DFT (r2SCAN) predicts that PbMgF6 (P4/mmm) (under an applied pressure of 4.5 GPa) has a density of states within about 0.2 eV of the Fermi level of 0.272 states/eV per atom.

DFT-PBE predicts that RuNi (R-3m) has a resistivity times mean free path, ρλ (in the basal plane) of 4.445 10⁻¹⁶ Ω m² and a resistivity times mean free path, ρλ (along c) of 4.918 10⁻¹⁶ Ω m².